Computed values

When Al₄AsN₃ [Cm, no. 8] is calculated with LDA, the formation energy is -1.2 eV/atom.
When Bi₂ScAlO₆ [P4/mmm, no. 123] is calculated with WC (remark: doubtful: it includes the strain energy of another functional's geometry), the formation energy is -2.3 eV/atom.